Calculated properties

formula & case & functional & remark & result \\
\hline
NH$_2$/H-terminated Si(100)-(2×1) (one of each per dimer, all NH$_2$ on the same side of the dimer row) & reaction N-H* + MoO2Cl2 → N-MoO2Cl* + HCl, simulation cell cross-section 1.18 nm² & rev-vdW-DF2//r²SCAN+rVV10 & not checked against measurements & reaction energy to the fully separated products, referenced to the separated reactants -0.01 eV \\
Co (0001), bare & reaction C2H5O* → C2H5* + O* at a full inhibitor layer of ethanol (bound by EtOH → C2H5O* + ½ H2; 5.4 per nm²), simulation cell cross-section 1.47 nm² & r²SCAN+rVV10 & this method missed its lab check on layers' densities and losses; the products may lie far above their lowest places & reaction energy ΔE, products in the adsorbed state 0.30 eV \\
amorphous MoO3 with 4.1 OH per nm² (a model of molybdenum's native oxide), carrying the product of O-H* + Ru(tmm)(CO)3 → O-Ru(CO)3(tmm·H)* & reaction Ru(CO)3(tmm·H)* + H2 → Ru(CO)2(tmm·H)(H2)* + CO, simulation cell cross-section 1.46 nm² & r²SCAN+rVV10 & not checked against measurements; one patch of a glass that a learned potential made & E(adsorbed products) − E(separated reactants) 0.82 eV; reaction energy to the fully separated products, referenced to the separated reactants 1.04 eV; product desorption energy 0.22 eV \\
amorphous HfO$_2$ with 6.7 OH/nm² & reaction Ge2H6 → GeH3* + GeH3*, simulation cell cross-section 1.19 nm² & optB88-vdW//r²SCAN+rVV10 & not checked against measurements; one patch of a glass that a learned potential made & adsorbed-product state energy with respect to the isolated reactants (with annealing of the surface) -0.05 eV \\
a-WO$_3$ with 4.1 OH/nm² (W native oxide model) & reaction O-H* + Hf(NMe2)4 → O-Hf(NMe2)3* + HNMe2 (Hf(NMe2)4 = tetrakis(dimethylamido)hafnium) at a full inhibitor layer of 3-hexyne (bound by hexyne + H* → C6H11*; 2.7 per nm²), less one molecule per cell,, simulation cell cross-section 1.46 nm² & r²SCAN+rVV10 & not checked against measurements; one patch of a glass that a learned potential made; other bonds change too & E(adsorbed products) − E(separated reactants) -1.51 eV; reaction energy to the fully separated products, referenced to the separated reactants -0.57 eV \\
Ru (0001), bare & reaction Ru(tmm)(CO)3 → C7H5O3Ru* + H* (by C-H scission; Ru(tmm)(CO)3 = tricarbonyl(trimethylenemethane)ruthenium) at a full inhibitor layer of butanoic acid (bound by nPrCOOH → C4H7O2* + ½ H2; 6.3 per nm²), less one molecule per cell,, simulation cell cross-section 1.57 nm² & r²SCAN+rVV10 & not checked against measurements; the inhibitors move aside, over an unknown barrier & E(adsorbed products) − E(separated reactants) 0.64 eV \\
bare Pt(111) & reaction C2H3O2* → CH3* + CO2 at a full inhibitor layer of acetic acid (bound by AcOH → C2H3O2* + ½ H2; 7.2 per nm²), 1.67 nm² cell & optB88-vdW//r²SCAN+rVV10 & r2SCAN+rVV10 missed its lab check on layers' densities and losses & reaction energy ΔE, products in the adsorbed state 0.20 eV; energy change of reaction, with the gaseous product released from the surface 0.49 eV; product desorption energy 0.29 eV \\
(110)-oriented Mo with a (2×1) superstructure of O in threefold hollows (one O per two surface Mo atoms) & reaction MoCl5 → MoCl4* + Cl* at a full inhibitor layer of aniline (bound by aniline → C6H6N* + ½ H2; 3.9 per nm²), less one molecule per cell,, simulation cell cross-section 1.82 nm² & r²SCAN+rVV10 & not checked against measurements & E(adsorbed products) − E(separated reactants) -2.20 eV \\
amorphous Si3N4 with 4.3 F and 4.3 NH per nm² & reaction RuCp2 → Ru(C5H5)* + C5H5* (opening one of the surface's Si-N bonds; RuCp2 = bis(cyclopentadienyl)ruthenium), 1.16 nm² cell & optB88-vdW//r²SCAN+rVV10 & not checked against measurements; its edge-sharing tetrahedra may be unusually reactive; one patch of a glass that a learned potential made; the slab has a lower form & E(adsorbed products) − E(separated reactants) 1.66 eV \\
hydroxylated monoclinic ZrO2(-111), with 4.5 bridging OH per nm², carrying the product of O-H* + MoCp2H2 → O-MoH2(C5H5)* + CpH & reaction MoH2(C5H5)* + H2 → MoH3(C5H5)* + H* (with that H on an atom that held the fragment), simulation cell cross-section 1.33 nm² & rev-vdW-DF2//r²SCAN+rVV10 & not checked against measurements & E(adsorbed products) − E(separated reactants) -0.43 eV \\
methylated amorphous SiO2 (a model of SiOCH), with 2.8 Si-CH3 and 1.4 OH per nm², carrying the product of O-H* + Mo(C6H6)2 → O-Mo(C6H6)(C6H6·H)* & reaction Mo(C6H6)(C6H6·H)* + H2 → Mo(C6H6·H)(H2)* + C6H6 (with the co-reactant's H-H bond parted), simulation cell cross-section 1.45 nm² & r²SCAN+rVV10 & not checked against measurements; one patch of a glass that a learned potential made; the slab may have a lower form & reaction energy to the fully separated products, referenced to the separated reactants 0.62 eV \\
Cu (110), bare & reaction MoO2Cl2 → MoO2Cl* + Cl* at a full inhibitor layer of butanethiol (bound by BuSH → C4H9S* + ½ H2; 5.6 per nm²), simulation cell cross-section 1.08 nm² & optB88-vdW//r²SCAN+rVV10 & not checked against measurements; the inhibitors move aside, over an unknown barrier & E(adsorbed products) − E(separated reactants) 0.02 eV \\